Relaxed structures from a DFT study of these cases:
- bulk polar (Pca21) Hf0.5Zr0.5O2; ordered alloy, stress-free
- bulk fcc Ni; stress-free
- a shorted capacitor of polar (Pca21) Hf0.5Zr0.5O2 (001) between Ni(001) electrodes; 4 cation planes thick, ordered alloy, fcc Ni strained to fit the film, abrupt single-domain model

They can include metastable forms, forms that only their symmetry keeps from distorting, and reference structures, such as a clean host or a free molecule. Many lattices were held, and may come from another functional. Learned potentials proposed many of the starting structures, and made any amorphous part.

A periodic stack of film and electrode (8 Hf, 54 Ni, 32 O and 8 Zr atoms, net moment 37.1 μB), relaxed in r2SCAN+rVV10 with its third lattice vector free:
102
Lattice="5.2469 5.0351 0 -5.2438 5.0351 0 -1.2519 3.3173 21.2917" pbc="T T T"
Zr 2.434 2.652 0.031
Zr 2.479 7.685 0.037
Hf -0.17 4.875 0.114
Hf -0.168 9.905 0.063
O 0.682 1.602 0.647
O -1.922 5.946 0.638
O 3.325 5.917 0.629
O 0.714 6.626 0.682
O -1.241 3.543 1.327
O -3.875 3.998 1.301
O 1.368 3.972 1.308
O -1.231 8.581 1.306
Hf 0.199 7.622 2.545
Hf 0.199 2.568 2.562
Zr -2.444 4.972 2.566
Zr 2.816 4.969 2.56
O 4.635 5.846 3.123
O -0.612 5.859 3.116
O -3.239 6.733 3.123
O 1.995 6.728 3.14
O -1.34 3.526 3.835
O 1.271 4.002 3.814
O -1.327 8.571 3.838
O 1.269 9.033 3.842
Hf -0.188 4.919 5.019
Zr 2.443 7.635 5.084
Zr -2.797 7.667 5.093
Hf -0.171 9.962 5.069
O 0.579 1.75 5.447
O -2.007 5.836 5.483
O 3.246 5.817 5.484
O 0.594 6.717 5.543
O -1.33 3.585 6.414
O 1.279 4.106 6.361
O -1.246 8.556 6.394
O 1.304 9.037 6.416
Hf 0.167 2.585 7.408
Zr 2.849 4.957 7.497
Zr -2.522 5.09 7.495
Hf 0.2 7.518 7.494
O -3.095 7.057 7.602
O -0.453 10.789 7.716
O 2.075 6.788 7.775
O -0.597 5.699 8.023
Ni 0.317 4.526 9.535
Ni -3.294 7.764 9.488
Ni -5.152 6.008 9.621
Ni 1.988 6.364 9.706
Ni -1.461 2.922 9.806
Ni -1.41 6.298 9.783
Ni -3.216 4.546 9.89
Ni -1.622 9.469 9.893
Ni 0.247 8.045 9.974
Ni 0.256 2.827 11.397
Ni 1.927 4.507 11.45
Ni -1.445 4.568 11.502
Ni -3.246 6.247 11.49
Ni 0.297 6.228 11.523
Ni 3.701 6.222 11.502
Ni -1.524 7.87 11.576
Ni 2.018 7.925 11.579
Ni 0.23 9.659 11.609
Ni -1.496 2.877 13.275
Ni 0.251 4.527 13.262
Ni -3.243 4.569 13.297
Ni -1.494 6.215 13.29
Ni 1.99 6.21 13.285
Ni -5.007 6.26 13.294
Ni -3.266 7.913 13.271
Ni 0.247 7.918 13.3
Ni -1.524 9.593 13.286
Ni -3.258 6.249 15.04
Ni 0.243 6.225 15.03
Ni -1.506 7.924 15.046
Ni 1.992 7.896 15.039
Ni -1.508 4.544 15.05
Ni -5.005 7.907 15.055
Ni -3.249 9.587 15.056
Ni 0.239 9.598 15.054
Ni -1.507 11.265 15.054
Ni 0.25 4.557 16.799
Ni -1.508 6.242 16.774
Ni 2.001 6.246 16.83
Ni -3.24 7.905 16.823
Ni 0.229 7.891 16.807
Ni 3.741 7.882 16.821
Ni -1.507 9.604 16.849
Ni 1.985 9.581 16.783
Ni 0.236 11.282 16.836
Ni -1.506 4.548 18.452
Ni -3.271 9.603 18.504
Ni 0.261 9.583 18.491
Ni -3.246 6.124 18.553
Ni 0.222 6.138 18.569
Ni -4.99 8.018 18.596
Ni 1.993 8.003 18.574
Ni -1.522 7.942 18.656
Ni -1.49 11.18 18.805
O 2.505 7.043 20.096
O -2.755 7.112 20.092
O -0.174 7.243 20.057
O -0.225 12.05 20.103
